* CsBr2F in P4/mmm, +2% biaxial strain in the (001) plane: HSE06@PBE theoretical band-gap energy 3.1 eV